First-principles data

Within GGA-PBEsol, C substituting for O (site 1 of 2) in ZnTa2O6 (space group P42/mnm) (1 in 24) (remark: doubtful: two programs disagree under PBEsol) is found to have a maximum local spin moment of 0.938 μB.

Within r²SCAN, neutral V_{Ti} (11-fold site) in trigonal Ti6CoS2 (space group No. 157) (27 atoms per supercell) is found to have a mean density of states in a window of roughly ±0.4 eV centred on E_F of 0.777 states/eV per atom.

The (110) surface of Rh2ZnGe (space group P4/mmm) (8.5 Å film) was studied in DFT-LDA, where its workfunction equals 5.09 eV.

Neutral V_{Co} in a sheet of CoCl3 (32 atoms per supercell) was studied in DFT-LDA, where its calculated gap between the highest occupied and lowest unoccupied levels equals 0.000 eV.

Within r²SCAN, Li_{Cu} (14-fold site) in rhombohedral Cu17In2 (space group No. 166) (1 in every 34 substituted) is found to have a mean density of states in a window of roughly ±0.4 eV centred on E_F of 0.329 states/eV per atom.

Within DFT-LDA, F_{O} in cubic SrCu7O12 (space group No. 204) (1 in every 24 substituted) is found to have a mean density of states in a window of roughly ±0.4 eV centred on E_F of 0.624 states/eV per atom.

Within r²SCAN, the (100) surface of AgCuAl2Se4 (space group I-42m) (5.6 Å film) is found to have an ionisation energy of 5.74 eV.

Within GGA-PBEsol, a (110)-oriented tetragonal RhPt2Al3 surface (space group No. 123) (4.1 Å thick layer) is found to have a workfunction of 4.98 eV.